Calculations on NbNiAs (Pnma) with TM yield a near-Fermi-level density of states (DOS, window half-width ≈ 0.4 eV) of 0.408 states/eV per atom.
With WC, we obtain for a (100) slab of RhPd5 (Cmmm) (7.7 Å thick layer) (remark: doubtful: it includes the strain energy of another functional's geometry) a surface energy per unit area of 2.08 J/m2.
Calculations on the point defect V_{N}^0 in Ti4InBiN2 (P-6m2) (32 atoms per supercell, pure elements as reference) with mBEEF (remark: doubtful: it includes the strain energy of another functional's geometry) yield an energy of formation of 4.08 eV.
Calculations on the (010) surface of Cr4N (Fdd2) (9.2 Å film) with PET-OMat-S (machine-learned potential) yield a surface energy per unit area of 2.77 J/m2.